Calculated properties

compound, space group, method, result
ZrSnS4, C2/m, LDA (VWN), DOS near E_F (about ±0.2 eV) 0.125 states/eV per atom
ordered InSe0.75S0.25, Cm, MACE-MPA-0+D3(BJ) (machine-learned potential), lowest zone-center optical phonon frequency (negative if imaginary) 44.93 cm⁻¹